Compound  Case  Theory  Mixing enthalpy ΔH_mix with respect to WMo2S3Se3 and WRe2S3Se3 in the same 2D structure [meV/atom]
WReMoS3Se3  nanosheet  DFT (PBE)  21.40